First-principles data

r²SCAN+rVV10 run on clean (0001) facet of Ru, reaction Ir(MeCp)(chd) → Ir(chd)* + MeCp* (Ir(MeCp)(chd) = (1,3-cyclohexadiene)(methylcyclopentadienyl)iridium), cell footprint 1.01 nm² (remark: crowded by its periodic images) finished: Ir-C interatomic distance at the TS geometry (min. of 5 bonds broken in the reaction) = 2.49 Å, longest of the 5 scissile Ir–C bond lengths in the TS geometry = 4.82 Å, lower limit on the imaginary-mode wavenumber at the TS = 36 cm^-1, ZPE correction to the transition-state energy, relative to the separated reactants = -0.15 eV